Simulation summary

| Formula | Symmetry | Functional | Volume [Å³/atom] |
|---|---|---|---|
| tetragonal WS<sub>3</sub> (tungsten(VI) sulfide) | P4/nmm, tetragonal | DFT-r2SCAN | 30.2 |
| monoclinic SnSi<sub>2</sub>O<sub>6</sub> | C2, monoclinic | rev-vdW-DF2 | 13.8 |